Formula  Space group  System  Method  Remark  Result  experiment
β-Sn3N4  -  relaxed from P63  r2SCAN  -  calculated minimum direct band gap 0.540 eV  Sn3N4 (γ, spinel, Fd-3m): band gap = 1.6 eV (direct, approximate)
SnSi11  Pmm2  -  PBEsol  doubtful: the gap is so narrow that the bands may be crossed or inverted  calculated VBM–CBM gap 0.07 eV  -
CaZrPd4As2  R-3m  at 2 GPa  PBE  -  near-Fermi-level density of states (DOS, window half-width ≈ 0.2 eV) 0.160 states/eV per atom  -
Na1 Sc1 Te2  I4/mcm, No. 140  cell parameters taken from NaAlTe2  PBEsol  -  nearest-neighbor distance averaged over all atoms 2.925 Å; mean distance between the scandium site and the 4 closest atoms 2.770 Å  -
ordered Hf0.5Zr0.5Se2  C2/m, No. 12  +1.5% isotropic strain within the (100) plane  PBE+D3(BJ)  -  frequency of the lowest Γ-point optical mode (negative values denote imaginary frequencies) 56.45 cm^-1  -
Cd1 Hg2 Se4 Sn1  Pmmm, No. 47  -4.5% isotropic strain within the (001) plane  r2SCAN  doubtful: the k-mesh, or the interpolation on it, may be too coarse  near-Fermi-level density of states (DOS, window half-width ≈ 0.2 eV) 0.177 states/eV per atom  -
Ag1 Al1  R-3m, No. 166  -  PET-OMAD-S (machine-learned potential)  -  volume 16.1 A^3/atom  -
ordered W0.5Mo0.5Se2  P-6m2, No. 187  +2.25% isotropic strain within the (0001) plane  PET-OMAD-S+D3(BJ) (machine-learned potential)  without LO-TO splitting  maximum zone-center phonon frequency (no LO-TO splitting) 348 cm^-1  -
Sn3CGe2  I-4m2  +0.75% biaxial strain in the (001) plane  MACE-MPA-0 (machine-learned potential)  -  volume 24.4 A^3/atom  -
C5 Hf1 Ta4  Immm, No. 71  -1% uniaxial strain parallel to [001]  r2SCAN  -  near-Fermi-level density of states (DOS, window half-width ≈ 0.2 eV) 0.247 states/eV per atom; E_strain 1.900 meV/atom; uniaxial stress (+ tensile, − compressive) -5.372 GPa  -
SrCd2S3  Cmmm  -  optB88-vdW  -  volume 25.9 A^3/atom  -
Ca3Zn2O5  R-3m  -  rigid-ion Morse (force field)  -  isotropic shear modulus μ (Hill approximation) 57.02 GPa; Young's modulus (Voigt–Reuss–Hill average) 149.9 GPa; elastic stiffness constant C11 185.8 GPa; elastic stiffness constant C12 113.3 GPa; elastic stiffness constant C13 93.66 GPa; elastic stiffness constant C33 244.9 GPa  -
Ag1 P2 Se6 V1  C2, No. 5  -  RPBE  doubtful: it includes the strain energy of another functional's geometry  formation enthalpy -0.18 eV per atom  -
monoclinic GaAlO3  C2/m, No. 12  +0.75% isotropic strain within the (001) plane  SevenNet-l3i5 (machine-learned potential)  -  E_strain 1.282 meV/atom; mean in-plane stress σ_∥ (positive = tensile) 2.613 GPa  -
Al1 B2 Ga1 Sb4  Pmm2, No. 25  -  PET-MAD-S 1.6 (machine-learned potential)  doubtful: it includes the strain energy of another functional's geometry  formation enthalpy 0.65 eV per atom  -
Bi2 Fe1 O6 Ru1  R3, No. 146  -2% isotropic strain within the (0001) plane  r2SCAN  doubtful: the average over energy may be far from the value at the Fermi level itself, and can even change the other way  near-Fermi-level density of states (DOS, window half-width ≈ 0.2 eV) 0.623 states/eV per atom  -